DFT results

HSE06 on r²SCAN geometries gives an In atom (bonded to 5 O; 3.14 Å from the defect) at an O vacancy (charge +2; the missing O was bonded to 1 In, 1 Ga and 1 Zn; nearest metals In at 2.6 Å, Zn at 2.7 Å, Zn at 2.8 Å, Ga at 2.9 Å and In at 3.1 Å) in a-InGaZnO4 obtained at a quenching rate of 270 K ps⁻¹ (remark: such values missed their lab check, which had only other elements; a learned potential made the glass; includes a lasting rearrangement of the glass) a quadrupole coupling C_Q of ¹¹⁵In of 216 MHz.